Simulation summary

- Be3TeS2 (Cmc21): DD-RSH-CAM with spin-orbit coupling calculated excess of the least direct gap over the band gap by DD-RSH-CAM 0.00 eV
- silica (Ibam): DD-RSH-CAM calculated excess of the least direct gap over the band gap by DD-RSH-CAM 0.20 eV
- ordered ZnSe₀.₅S₀.₅ (P4̄m2): DD-RSH-CAM with spin-orbit coupling calculated excess of the least direct gap over the band gap by DD-RSH-CAM 0.00 eV
- Be2GeSiN4 (I-42m): DD-RSH-CAM with spin-orbit coupling calculated excess of the least direct gap over the band gap by DD-RSH-CAM 0.00 eV
- AlCaSiO₃N (Pnma): DD-RSH-CAM calculated excess of the least direct gap over the band gap by DD-RSH-CAM 0.09 eV
- Ca₄Sb₂S (I4̄2d): DD-RSH-CAM with spin-orbit coupling calculated excess of the least direct gap over the band gap by DD-RSH-CAM 0.00 eV
- cubic beryllium nitride: DD-RSH-CAM calculated excess of the least direct gap over the band gap by DD-RSH-CAM 0.00 eV
- cadmium orthotellurate (R3̄): DD-RSH-CAM with spin-orbit coupling calculated excess of the least direct gap over the band gap by DD-RSH-CAM 0.07 eV